Computed values

Q: What does transition-state theory on rev-vdW-DF2//r2SCAN+rVV10 (no better than guessing on published processes) give for the initial uptake of tetrakis(tert-butoxo)hafnium after the inhibitor bis(dimethylamino)dimethylsilane (100 Pa; a full layer wherever it stays) on bare Cu(111) versus amorphous SiO2 with 4.1 OH per nm² (precursor at 10 Pa) (remark: this method missed its lab check on sticking probabilities; first steps on ideal surfaces, not a film's selectivity; one patch of a glass that a learned potential made; the limits are for a further step that takes 1 s or no time; the slab has a lower form; this approach missed its lab check on selectivity; uptake on SiO2 may be too high)?
A: The lower bound on log10(r_uptake on Cu(111) / r_uptake on SiO2) at 250 °C is 12.4 and the log10(uptake rate on Cu(111) / uptake rate on SiO2) at 250 °C, upper limit is 15.4.